Calculated properties

VMoB3 in Cmcm, #63 was studied in r2SCAN, from the optical spectrum, where its plasma frequency of the Drude term equals 5.18 eV.
Hf2Te3I in P3m1, #156 was studied in r2SCAN, from the optical spectrum, where its plasma frequency of the Drude term equals 3.02 eV.
Within r2SCAN, from the optical spectrum, SrBi7 in Pm-3m is found to have a plasma frequency of the Drude term of 6.48 eV.
Li2MgGa3 in I41/amd, #141 was studied in r2SCAN, from the optical spectrum, where its plasma frequency of the Drude term equals 5.78 eV.
Within r2SCAN+rVV10, from the optical spectrum, Ag2IrI6 in R-3, #148 is found to have a plasma frequency of the Drude term of 1.50 eV.
Within r2SCAN+rVV10, from the optical spectrum, BaNbN2 in P4/nmm is found to have a plasma frequency of the Drude term of 3.46 eV.
Within r2SCAN, from the optical spectrum, LiSb2 in Fm-3m, #225 is found to have a plasma frequency of the Drude term of 10.00 eV.
Within PBEsol, from the optical spectrum, Sr2TaTcO6 in Fm-3m, #225 (wavelength: 633, thickness: 10) is found to have a plasma frequency of the Drude term of 3.13 eV.
Within r2SCAN, from the optical spectrum, Mg3Au2Sn3 in Imm2, #44 is found to have a plasma frequency of the Drude term of 5.48 eV.